Calculated properties

[r2SCAN] Cs₁₂PbHg₁₁Sb₁₂Se₃₆ in Cm, (110) surface (remark: perhaps lowered by a distortion): surface energy per unit area = 0.19 J m⁻²
[r2SCAN] NaBa₇W₈O₃₂ in I-4, (101) surface (remark: perhaps lowered by a distortion): surface energy per unit area = 0.51 J m⁻²
[r2SCAN] ScNi₃Si₂ in C2/m, (401) surface: surface energy per unit area = 2.03 J m⁻²
[r2SCAN] Ti₃SnO in Cmcm, (130) surface: surface energy per unit area = 1.16 J m⁻²
[r2SCAN] AgAlSnS₄ in P4₁22, (100) surface: surface energy per unit area = 0.50 J m⁻²
[r²SCAN+rVV10] Cu₂MgIn₂S₅ in Cm, (100) surface (remark: may be polar): surface energy per unit area = 0.81 J m⁻²
[r2SCAN] inverse perovskite Ba₃PbO, (100) surface: surface energy per unit area = 0.63 J m⁻²
[r2SCAN] Ag3Sn4Se8 in C2/m, (110) surface: surface energy per unit area = 0.28 J m⁻²
[r2SCAN] La3Ti2N6 in I4/mmm, (114) surface: surface energy per unit area = 1.30 J m⁻²
[r²SCAN+rVV10] Rb₂WSe₄ in Pnma, (010) surface: surface energy per unit area = 0.24 J m⁻²
[r2SCAN] ThRhAl in P-62m, (20-21) surface: surface energy per unit area = 1.44 J m⁻²
[r2SCAN] NaAg₁₅Al₁₆Te₈Se₂₄ in P1, (11-2) surface: surface energy per unit area = 0.42 J m⁻²
[r²SCAN+rVV10] TiRh₃Zn₂ in P-3m1, (11-20) surface: surface energy per unit area = 2.37 J m⁻²
[r2SCAN] melilite-type Ba₂MgSi₂O₇, (201) surface: surface energy per unit area = 1.05 J m⁻²
[r2SCAN] PbLa₂O₂ in I4/mmm, (105) surface (remark: perhaps lowered by a distortion): surface energy per unit area = 0.80 J m⁻²
[r2SCAN] PrHf₄N₆ in Cmcm, (130) surface: surface energy per unit area = 1.53 J m⁻²